{"formula": "Sc3Ag2Zn3", "sg": "P-62m, #189", "xc": "r²SCAN", "calculated band-gap energy [eV]": 0.00}
{"formula": "RbLu2CuSe3S", "sg": "Cmcm, #63", "xc": "HSE06", "calculated band-gap energy [eV]": 2.00}
{"formula": "PrBi2O4Br", "sg": "P4/mmm, #123", "xc": "HSE06", "remark": "4f levels left out", "calculated band-gap energy [eV]": 2.10}
{"formula": "SrPd2Ag4", "sg": "I4/mmm, #139", "xc": "r²SCAN", "calculated band-gap energy [eV]": 0.00}
{"formula": "Mg3Pt2Ga", "sg": "Ibam, #72", "xc": "r²SCAN", "calculated band-gap energy [eV]": 0.00}
{"formula": "Na2CeVO4", "sg": "P2/m", "xc": "HSE06", "calculated band-gap energy [eV]": 1.82}
{"formula": "C8H8EuNO9", "sg": "P-1, #2", "xc": "HSE06", "calculated band-gap energy [eV]": 2.71}
{"formula": "LaTe2", "sg": "Immm", "xc": "HSE06", "calculated band-gap energy [eV]": 0.43}